HSE06@PBE predicts that a rutile GeO$_{2}$(101) slab (9.6 Å slab) has a valence band maximum below the vacuum level of 8.9 eV.
r2SCAN gives the (11-20) surface of CuPt-ordered In2AsSb in R3m (4.5 Å film) an E$_{vac}$ − E$_{CBM}$ of 3.7 eV.